DFT results

According to PBE+D3(BJ), phosphorus (P) in Cmce (+2.4% biaxial strain in the (010) plane) has a largest P–ligand distance in the first coordination shell of 2.257 angstrom and an out-of-plane strain normal to (010) of -0.263 %. At the DFT-PBE level, Al5PAs3Sb in Imm2 (+1.2% biaxial strain in the (001) plane) shows a largest P–ligand distance in the first coordination shell of 2.445 angstrom and an out-of-plane strain normal to (001) of -1.167 %. According to DFT-PBEsol, Ga2AsP in Cm (+2% uniaxial strain along [001]) has a largest P–ligand distance in the first coordination shell of 2.401 angstrom and an average strain perpendicular to the loading direction of -0.311 %. According to DFT-PBE, Sr4In2PN in Amm2 has a largest P–ligand distance in the first coordination shell of 3.011 angstrom. At the DFT-r2SCAN level, TaWCr2P4 in Amm2 shows a largest P–ligand distance in the first coordination shell of 2.485 angstrom. At the DFT-PBEsol level, In4Ga2P3As3 in Cm (-2.25% uniaxial strain along [001]) shows a largest P–ligand distance in the first coordination shell of 2.544 angstrom and an average strain perpendicular to the loading direction of 0.591 %. At the DFT-r2SCAN level, Ta2Nb2AsP3 in C2 (+2% uniaxial strain along [100]) shows a largest P–ligand distance in the first coordination shell of 2.609 angstrom and an average strain perpendicular to the loading direction of -0.441 %. At the DFT-PBEsol level, zirconium diphosphide (ZrP2) in Pnma (-1.5% uniaxial strain along [010]) shows a largest P–ligand distance in the first coordination shell of 2.793 angstrom and an average strain perpendicular to the loading direction of 0.354 %. According to rev-vdW-DF2, MnPS3 in C2/m (-1.6% biaxial strain in the (001) plane) has a largest P–ligand distance in the first coordination shell of 2.218 angstrom and an out-of-plane strain normal to (001) of 0.662 %. According to DFT-PBEsol, In2Al2PAs3 in Cm (-0.8% uniaxial strain along [010]) has a largest P–ligand distance in the first coordination shell of 2.559 angstrom and an average strain perpendicular to the loading direction of 0.218 %. At the DFT-PBEsol level, sidorenkite (Na3MnCPO7) (-1% uniaxial strain along [001]) shows a largest P–ligand distance in the first coordination shell of 1.562 angstrom and an average strain perpendicular to the loading direction of 0.393 %. At the DFT-r2SCAN level, In3PAsSb in Cm (-1.5% uniaxial strain along [100]) shows a largest P–ligand distance in the first coordination shell of 2.601 angstrom and an average strain perpendicular to the loading direction of 0.364 %.